a free-standing (112) film of 2 cation layers cut from anatase (I41/amd) TiO2, bare by LDA on r2SCAN+rVV10 geometries (remark: not checked against measurements; these methods wrongly put other TiO2 phases below rutile) => bulk energy difference ΔE (parent crystal minus P42/mnm rutile) -35.8 meV per cation
3-cation-layer free-standing (001) slab of α-PbO2-structured GeO2 (Pbcn), Miller indices referred to a 4.3 × 5.3 × 4.8 Å cell, clean surface by HSE06 on r2SCAN+rVV10 geometries (remark: not checked against measurements) => bulk energy difference ΔE (parent crystal minus P42/mnm rutile) 114.9 meV per cation
4-cation-layer free-standing (001) slab of α-PbO2-structured SnO2 (Pbcn), Miller indices referred to a 4.7 × 5.7 × 5.2 Å cell, clean surface by PBEsol on r2SCAN+rVV10 geometries (remark: not checked against measurements) => bulk energy difference ΔE (parent crystal minus P42/mnm rutile) 42.4 meV per cation